Q: What does r²SCAN+rVV10 give for SiO$_{2}$ (silica) (Ibam)?
A: The calculated largest E$_{g}$ near the Fermi energy is 6.427 eV and the calculated energy separation between the highest filled and lowest empty states is 6.427 eV.
Experimentally, SiO2 (hexagonal, P3121) has a band gap of 8.9 eV (direct).

Q: What does r2SCAN give for Al$_{8}$HfSc$_{3}$ (P3m1)?
A: The density of states within about 0.4 eV of the Fermi energy is 0.479 states/eV per atom.

Task: estimate the HISS result for the (11$\bar{2}$0) CuNiSrSi surface (P$\bar{6}$m2) (6.1 Å slab) (remark: doubtful: it includes the strain energy of another functional's geometry).
Answer: specific surface energy 1.19 J m⁻²

Q: What does r²SCAN+rVV10 give for the (100) Ag$_{4}$Au$_{3}$ surface (C2/m) (12.3 Å slab)?
A: The specific surface energy is 1.36 J m⁻².

Task: estimate the HSE06 result for InGa3Al8As12 (Cm).
Answer: calculated energy gap 2.09 eV

Q: What does PBEsol give for ZnBe$_{2}$Se$_{3}$ (Cc)?
A: The formation enthalpy is -0.75 eV atom⁻¹.

Task: estimate the r²SCAN+rVV10 result for Mo3VSe3Te5 (P3m1).
Answer: density of states within about 0.4 eV of the Fermi energy 0.135 states/eV per atom, spin polarisation of the electronic states near the Fermi level 36.98 % and maximum local spin moment 1.257 μB

Task: estimate the HSEsol result for the (11-20) surface of InTeS2 (R-3m) (5.7 Å film).
Answer: work function Φ 4.53 eV

Task: estimate the r2SCAN result for a neutral Mg-on-Al antisite (site 1 of 2) in Mg2Al4Si5O18 (Cccm) (58-atom cell).
Answer: mean outward relaxation of the nearest neighbours around the defect 0.171 Å and displacement d$_{max}$ of the most displaced host atom 0.191 Å

Q: What does HSE06 give for Ca$_{4}$GeS$_{5}$ (I4)?
A: The median energy of optical transitions is 6.419 eV.

Q: What does HSE06 give for Mo$_{8}$W$_{3}$ (C2/m)?
A: The density of states within about 0.4 eV of the Fermi energy is 0.420 states/eV per atom.

Task: estimate the r2SCAN result for the (100) Ga$_{2}$Y$_{4}$O surface (I4/mmm) (4.5 Å slab).
Answer: average distance from each atom to its closest neighbor 2.616 Å and minimum atomic pair distance r$_{min}$ 2.272 Å

Task: estimate the PBEsol result for Cr substituting for Nb in 2H-NbSe2 (P63/mmc) (1 in 8) (remark: doubtful: it includes the strain energy of another functional's geometry).
Answer: substitutional energy 1.67 eV

Q: What does PBEsol give for the (100) Zn$_{3}$AuCa surface (I4mm) (4.1 Å slab)?
A: The work function Φ is 3.62 eV.

Q: What does SCAN+rVV10 give for In$_{3}$SbTe$_{2}$ (IST) (Immm) (remark: doubtful: it includes the strain energy of another functional's geometry)?
A: The formation enthalpy is -0.25 eV atom⁻¹.

Task: estimate the PBEsol+DMFT result for a Zn atom occupying a Ga lattice site (site 1 of 2) in Ga$_{2}$MnS$_{2}$Se$_{2}$ (C2) (site fraction 1/10).
Answer: largest local d moment surviving at long times in the paramagnet 4.760 μB and largest instantaneous d-shell magnetic moment 4.786 μB